| compound | space group | functional | volume per atom [Å³/atom] |
|---|---|---|---|
| BaCuPd₂F₈ (barium copper palladium fluoride) | #2 | r²SCAN | 14.9 |
| RbBa₂IO₆ | #148 | r²SCAN | 17.3 |
| Tl3TeS3 | C2/m | r²SCAN+rVV10 | 29.6 |
| ZnVP2O7 | P21/c | r²SCAN+U | 11.2 |